Computed values

formula & system & theory & result \\
\hline
gas-phase proton-transfer reaction SiH$_2$I$_2$ + H$_2$O$_2$ → SiHI$_2$OOH + H$_2$ & - & ωB97X-D3(BJ) & r(Si–H) of the reacting bond in the first reactant 1.48 Å; Mayer bond order of the reacting Si-H bond in the first reactant 0.94; Si Hirshfeld charge (first reactant) 0.24 e; r(H-O) for the reacting bond of reactant 2 0.97 Å; Mayer bond index for the H-O bond that reacts in the second reactant 0.98 \\
SiH(OH)$_2$–H species in the aqueous phase & before the bond indicated by the dash is attacked & B3LYP-D4/C-PCM & interatomic distance r(Si-H) for the bond to the departing group 1.480 Å \\
gas-phase SiH$_2$I$_2$ + CF$_3$ → SiHI$_2$ + CHF$_3$ abstraction transition state & along the doublet reaction coordinate & ωB97X-D3(BJ) & r(Si–H) for the bond being broken 1.58 Å; bond order (Mayer) of the Si–H bond undergoing cleavage 0.71; d(C–H) of the forming bond 1.63 Å; C–H Mayer bond order (forming bond) 0.27 \\
saddle point for the gas-phase SiHI$_2$OH + H$_2$O → SiI$_2$(OH)$_2$ + H$_2$ protonolysis reaction & S = 0 pathway & ωB97X-D3(BJ) & r(Si–H) for the bond being broken 1.67 Å; bond order (Mayer) of the Si–H bond undergoing cleavage 0.57; r(H–O) for the bond being broken 1.15 Å; bond order (Mayer) of the H–O bond undergoing cleavage 0.48; d(Si–O) of the forming bond 1.80 Å; Si–O Mayer bond order (forming bond) 0.81 \\